Calculated properties

GaInAsSb (space group P3m1), (11-20) surface, 8.7 Å film / HSE06 hybrid DFT / ionization potential 5.26 eV
wurtzite MgO, (112̄0) slab, 9.9 Å thick film / HSE06 hybrid DFT / ionization potential 6.73 eV [measured: MgO (Fm-3m): ionisation energy = 6.7 eV (MIES)]
SnPtSe₄ (tin platinum selenide) (space group C2/m, #12), atomically thin sheet, 1 monolayer / PBE+D3(BJ) / ionization potential 5.42 eV
InGaNAs (space group P3m1, #156), (112̄0) slab, 5.6 Å thick film / DFT (PBE) / ionization potential 4.79 eV
Ga₅PAs₄ (space group R3m, #160), (112̄0) slab, 6.0 Å thick film / r2SCAN meta-GGA / ionization potential 5.33 eV
CrCl3, sheet / HSE06 hybrid DFT / ionization potential 8.39 eV
InGaAlP₃ (indium gallium aluminum phosphide) (space group Imm2, #44), (010) slab, 6.0 Å thick film / HSE06@PBE / ionization potential 5.78 eV
AlGa₅Se₃S₃, neutral Se_Ga (next to 1 Al, 2 S and 1 Se) in a sheet, periodic cell with 36 atoms / HSE03 (remark: doubtful) / ionization potential 6.10 eV